Computed values

hybrid DFT (HSE06) gives a neutral As interstitial in La8As3PS4 (R-3m) (32-atom cell) (remark: doubtful: a label or description may not fit the structure that was computed) a density of states within about 0.4 eV of the Fermi energy of 0.245 states/eV per atom.

MS-B86bl predicts that Ag1 Ba1 Pd1 Sr1 (F-43m) has a density of states within about 0.4 eV of the Fermi energy of 0.526 states/eV per atom.

hybrid DFT (HSE06) predicts that cobalt replacing platinum (CoPt) in Ir2 Pt1 (Cmcm) (site fraction 1/12) has a density of states within about 0.4 eV of the Fermi energy of 0.782 states/eV per atom, an electron spin polarization in an energy window around EF of 1.78 % and a max. atomic spin moment ms of 2.433 Bohr magnetons.

HISS predicts that neutral antisite silicon on the molybdenum sublattice (SiMo) in Mo1 Si1 (P4/nmm) (32-atom supercell) has a density of states within about 0.4 eV of the Fermi energy of 0.270 states/eV per atom.

SCAN+rVV10 gives Ga3 La1 Rh1 (I4mm) a density of states within about 0.4 eV of the Fermi energy of 0.539 states/eV per atom.

DFT (r2SCAN) predicts that Zr2AlN (C2/m) has a density of states within about 0.4 eV of the Fermi energy of 0.361 states/eV per atom, a VRH shear modulus G of 85.64 GPa, a VRH Young's modulus of 214.8 GPa, a polycrystalline Poisson's ratio ν (Hill average) of 0.254, an aggregate compressional wave velocity VP of 6.782 km/s and a transverse sound velocity vt of the polycrystalline aggregate of 3.893 km/s.

rMS-RPBEl predicts that Ag1 La1 (Pnma) has a density of states within about 0.4 eV of the Fermi energy of 0.950 states/eV per atom.

HSE03 gives Li substituting for Zn (site 3 of 3) in La2CuZn4Ga3 (C222) (1 in 12) a density of states within about 0.4 eV of the Fermi energy of 0.385 states/eV per atom.